Computed values

Task: estimate the LDA result for the (001) surface of Ti6AuGa5 (Immm) (5.9 Å film) (remark: doubtful: it includes the strain energy of another functional's geometry).
Answer: surface energy 1.98 J/m^2

Task: estimate the r²SCAN+SOC result for the V$_8$Au (110) surface (I4/mmm, #139) (12.5 Å film) (remark: doubtful: it includes the strain energy of another functional's geometry).
Answer: surface energy 3.22 J/m^2

Q: What does MACE-MPA-0 (machine-learned potential) give for the (100) surface of NaOsO3 (Pnma) (10.7 Å film)?
A: The surface energy is 1.04 J/m^2.

Task: estimate the MACE-MPA-0 (machine-learned potential) result for the Ti$_2$V$_2$Mn (110) surface (I4/mmm, #139) (8.5 Å film).
Answer: surface energy 2.06 J/m^2

Task: estimate the BEEF-vdW result for the (110) surface of Ti3Ru (Fm-3m) (4.4 Å film) (remark: doubtful).
Answer: surface energy 1.92 J/m^2

Task: estimate the PBEsol result for the (001) surface of Pd8CuGe2 (Immm) (17.2 Å film).
Answer: surface energy 1.67 J/m^2

Q: What does vdW-DF2 give for the LuPb$_2$ (100) surface (I4/mmm, #139) (11.5 Å film) (remark: doubtful: it includes the strain energy of another functional's geometry)?
A: The surface energy is 0.54 J/m^2.

Task: estimate the HISS result for the (100) surface of TaNb5W2 (I4/mmm) (6.9 Å film) (remark: doubtful: it includes the strain energy of another functional's geometry).
Answer: surface energy 2.86 J/m^2

Task: estimate the PBEsol result for the PdCuGa (100) surface (I4mm, #107) (7.7 Å film).
Answer: surface energy 1.56 J/m^2

Task: estimate the HSE06 result for the PbSn$_5$Te$_6$ (010) surface (C2/m, #12) (6.7 Å film) (remark: doubtful: it includes the strain energy of another functional's geometry).
Answer: surface energy 0.46 J/m^2

Q: What does LAK give for the (100) surface of AgBGeO4 (I-4) (4.9 Å film) (remark: doubtful: it includes the strain energy of another functional's geometry)?
A: The surface energy is 0.58 J/m^2.

Q: What does PBEsol give for the RuNi$_3$Al$_4$ (110) surface (P4/mmm, #123) (10.4 Å film)?
A: The surface energy is 1.94 J/m^2.

Q: What does r²SCAN+SOC give for the Ag$_2$CuIn$_4$ (110) surface (C2/m, #12) (8.1 Å film) (remark: doubtful: it includes the strain energy of another functional's geometry)?
A: The surface energy is 0.80 J/m^2.

Q: What does PBEsol give for the Y$_8$Al (101) surface (I4/mmm, #139) (8.7 Å film)?
A: The surface energy is 1.16 J/m^2.

Task: estimate the PBEsol result for the (10-10) surface of FeAl6Ge2 (P-62m) (17.5 Å film).
Answer: surface energy 0.90 J/m^2

Task: estimate the PBEsol result for the YZrN$_2$ (110) surface (P4/mmm, #123) (9.4 Å film).
Answer: surface energy 1.25 J/m^2

Q: What does PBEsol give for the ScVSb (100) surface (Pnma, #62) (10.7 Å film)?
A: The surface energy is 2.02 J/m^2.

Task: estimate the PBEsol result for the TiCo$_2$Al$_2$ (11$\bar{2}$0) surface (R3m, #160) (8.2 Å film) (remark: doubtful: the cells may differ in a second way, such as a distortion that only some of them made, so their differences needn't come from the stated change).
Answer: surface energy 1.65 J/m^2

Q: What does PBEsol give for the MgAgSn (110) surface (F$\bar{4}$3m, #216) (9.1 Å film)?
A: The surface energy is 0.88 J/m^2.

Task: estimate the SevenNet-0 (machine-learned potential) result for the (10-10) surface of Hf6GaP2 (P-62m) (6.2 Å film).
Answer: surface energy 1.59 J/m^2

Q: What does PBEsol give for the NpTe (110) surface (Fm$\bar{3}$m, #225) (10.8 Å film)?
A: The surface energy is 1.03 J/m^2.

Q: What does PET-MAD-S 1.6 (machine-learned potential) give for the ordered AlP$_{0.4}$As$_{0.6}$ (100) surface (C2, #5) (13.3 Å film)?
A: The surface energy is 1.61 J/m^2.

Task: estimate the r2SCAN result for the Ti$_2$Se$_3$ (010) surface (P2$_1$/m, #11) (7.0 Å film).
Answer: surface energy 0.73 J/m^2

Q: What does PBEsol give for the Ru$_3$NiAl$_6$ (010) surface (Amm2, #38) (8.6 Å film)?
A: The surface energy is 1.94 J/m^2.